Calculated properties

formula & case & functional & remark & log10 of the rate constant for desorption in s⁻¹ at 200 °C & log10 of the rate constant for desorption in s⁻¹ at 300 °C & log10 of the rate constant for desorption in s⁻¹ at 400 °C \\
\hline
HF adsorbate on IrSi(011) with Si termination, indexed with axes b < a < c & - & detailed balance with unit sticking on r2SCAN+rVV10//rev-vdW-DF2 & the same calculation in rev-vdW-DF2 missed its lab check on binding energies & 10.1 & 10.7 & 11.1 \\
Ni(CH2CHCH2)2 adsorbed on Ni(111) & - & detailed balance with unit sticking on r2SCAN+rVV10//rev-vdW-DF2 & the same calculation in rev-vdW-DF2 missed its lab check on binding energies & -7.5 & -3.1 & 0.0 \\
AlH2(C5H7O2) at the Al/Ir-terminated IrAl (110) surface & acac: acetylacetonate & detailed balance with unit sticking on optB88-vdW//rev-vdW-DF2 & the same calculation in rev-vdW-DF2 missed its lab check on binding energies; a bond is so stretched that an adsorbate may be little more than its pieces & -19.0 & -12.6 & -8.1 \\
SiCl3F adsorbate on Ru/Si-terminated RuSi(110) in the CsCl structure & - & detailed balance with unit sticking on optB88-vdW//rev-vdW-DF2 & the same calculation in rev-vdW-DF2 missed its lab check on binding energies & 11.4 & 12.1 & 12.6 \\
Ni(CH2CHCH2)2 adsorbed on Si-terminated NiSi2(111) & - & detailed balance with unit sticking on rev-vdW-DF2 & this method missed its lab check on binding energies & -12.0 & -6.8 & -3.1 \\
CpH on the Al/Co-terminated CoAl(110) surface & - & detailed balance with unit sticking on rev-vdW-DF2 & this method missed its lab check on binding energies & -2.5 & 1.1 & 3.6 \\
cyclo[C(CHCH3)CHCHCHCH] adsorbed on Ni/Si-terminated NiSi(111) & - & detailed balance with unit sticking on RPBE//rev-vdW-DF2 & the same calculation in rev-vdW-DF2 missed its lab check on binding energies & 9.4 & 11.1 & 12.2 \\
RhF4 adsorbed at the Si-terminated (011) face of MnP-structured RhSi, with axes b < a < c & - & detailed balance with unit sticking on RPBE//rev-vdW-DF2 & the same calculation in rev-vdW-DF2 missed its lab check on binding energies & -30.1 & -21.7 & -15.9 \\
SiBr2Cl2/MoSi2(10-11) (hexagonal phase, Si termination) & - & detailed balance with unit sticking on rev-vdW-DF2 & this method missed its lab check on binding energies & 12.3 & 13.0 & 13.5 \\
Al(N(CH3)2)I2 adsorbed on Al/Sc-terminated Al3Sc(111) & - & detailed balance with unit sticking on optB88-vdW//rev-vdW-DF2 & the same calculation in rev-vdW-DF2 missed its lab check on binding energies & -7.4 & -3.0 & 0.0 \\
chd adsorbed on Al-terminated RuAl(100) & chd: 1,3-cyclohexadiene & detailed balance with unit sticking on r2SCAN+rVV10//rev-vdW-DF2 & the same calculation in rev-vdW-DF2 missed its lab check on binding energies & 0.6 & 3.7 & 5.8 \\
TaCl5 adsorbed on Si-terminated TaSi2(10-12) & - & detailed balance with unit sticking on r2SCAN+rVV10//rev-vdW-DF2 & the same calculation in rev-vdW-DF2 missed its lab check on binding energies & -0.6 & 2.7 & 4.9 \\
IrH(PF3)4 on the (111) surface of iridium & - & detailed balance with unit sticking on rev-vdW-DF2 & this method missed its lab check on binding energies; some starts fell apart, so it may be short-lived & 11.4 & 12.5 & 13.2 \\
CH4 adsorbed on HfN(100) exposing both Hf and N atoms & - & detailed balance with unit sticking on rev-vdW-DF2 & this method missed its lab check on binding energies; the program warned about an electronic state & 11.9 & 12.1 & 12.2 \\
NbBr3 adsorbed on Si-terminated NbSi2(10-12) & - & detailed balance with unit sticking on r2SCAN+rVV10//rev-vdW-DF2 & the same calculation in rev-vdW-DF2 missed its lab check on binding energies; the surface itself rearranges & -29.5 & -21.1 & -15.2 \\
H2 bound to the (001) face of β-Mo2N terminated by both molybdenum and nitrogen & - & detailed balance with unit sticking on optB88-vdW//rev-vdW-DF2 & the same calculation in rev-vdW-DF2 missed its lab check on binding energies & 9.9 & 10.7 & 11.3 \\
adsorbed H2 on Si-terminated Mo5Si3(110) & - & detailed balance with unit sticking on optB88-vdW//rev-vdW-DF2 & the same calculation in rev-vdW-DF2 missed its lab check on binding energies & 11.3 & 11.2 & 11.2 \\
WCl6 on the (110) surface of tungsten & - & detailed balance with unit sticking on r2SCAN+rVV10//rev-vdW-DF2 & the same calculation in rev-vdW-DF2 missed its lab check on binding energies; some starts fell apart, so it may be short-lived & -24.0 & -17.1 & -12.3 \\
cyclo[CH2CH2CH2CH2CHCH] adsorbed on Si-terminated C49-TiSi2(021) (axes a < c < b) & - & detailed balance with unit sticking on optB88-vdW//rev-vdW-DF2 & the same calculation in rev-vdW-DF2 missed its lab check on binding energies & 6.0 & 8.0 & 9.5 \\
Mo(N(CH3)2)4 adsorbed on Mo(111) & - & detailed balance with unit sticking on rev-vdW-DF2 & this method missed its lab check on binding energies & -16.0 & -9.5 & -5.0 \\
AlHI2 adsorbed on RhAl(110) exposing both Al and Rh atoms & - & detailed balance with unit sticking on rev-vdW-DF2 & this method missed its lab check on binding energies; a bond is so stretched that an adsorbate may be little more than its pieces; some starts fell apart, so it may be short-lived & -15.3 & -9.7 & -5.8 \\
cyclo[CH2CH2CH2CHCH] adsorbed on Si-terminated ZrSi2(021) (axes c < a < b) & - & detailed balance with unit sticking on rev-vdW-DF2 & this method missed its lab check on binding energies & 4.5 & 6.9 & 8.5 \\
CoI2 adsorbed on CoSi(100) exposing both Co and Si atoms & - & detailed balance with unit sticking on RPBE//rev-vdW-DF2 & the same calculation in rev-vdW-DF2 missed its lab check on binding energies & -12.8 & -7.4 & -3.7 \\
PH3 on the (111) surface of copper & - & detailed balance with unit sticking on optB88-vdW//rev-vdW-DF2 & the same calculation in rev-vdW-DF2 missed its lab check on binding energies & 7.5 & 8.7 & 9.5 \\
SiI3CH2CHCH2/δ-Ni2Si(100) (Ni-terminated, axes b < a < c) & - & detailed balance with unit sticking on optB88-vdW//rev-vdW-DF2 & the same calculation in rev-vdW-DF2 missed its lab check on binding energies; some starts fell apart, so it may be short-lived & -5.7 & -1.3 & 1.8 \\
adsorbed CH3Br on Al-terminated Al3Ti(110) & - & detailed balance with unit sticking on r2SCAN+rVV10//rev-vdW-DF2 & the same calculation in rev-vdW-DF2 missed its lab check on binding energies & 11.2 & 11.7 & 12.0 \\
adsorbed PH3 on Si-terminated Mo3Si(110) & - & detailed balance with unit sticking on r2SCAN+rVV10//rev-vdW-DF2 & the same calculation in rev-vdW-DF2 missed its lab check on binding energies & 2.1 & 4.5 & 6.2 \\
cyclo[CH2CH2CH2CH2CH2CH2CHCH]* on Rh(211) & - & detailed balance with unit sticking on RPBE//rev-vdW-DF2 & the same calculation in rev-vdW-DF2 missed its lab check on binding energies & 9.8 & 11.1 & 12.1 \\
AlCpCl2 adsorbed on Al-terminated γ-TiAl(110) & - & detailed balance with unit sticking on r2SCAN+rVV10//rev-vdW-DF2 & the same calculation in rev-vdW-DF2 missed its lab check on binding energies; the slab's lower magnetic state isn't used & -3.4 & 0.2 & 2.7 \\
SiH2Cl2 adsorbed on Ti5Si3(0001) exposing both Si and Ti atoms & - & detailed balance with unit sticking on optB88-vdW//rev-vdW-DF2 & the same calculation in rev-vdW-DF2 missed its lab check on binding energies; the program warned about an electronic state; some starts fell apart, so it may be short-lived & -9.9 & -5.2 & -1.9 \\
adsorbed CH3NCCH2 on Si-terminated CoSi2(111) & - & detailed balance with unit sticking on rev-vdW-DF2 & this method missed its lab check on binding energies & -5.7 & -1.5 & 1.5 \\
adsorbed CH3NH2 on the silicon-terminated (210) surface of TiSi (indexed with b < c < a) & - & detailed balance with unit sticking on RPBE//rev-vdW-DF2 & the same calculation in rev-vdW-DF2 missed its lab check on binding energies & 9.1 & 10.3 & 11.1 \\